First-principles data

- inverse perovskite Ca3SnN: r2SCAN Ca–N nearest-neighbor distance 2.44 Å, Ca–Sn nearest-neighbor distance 3.45 Å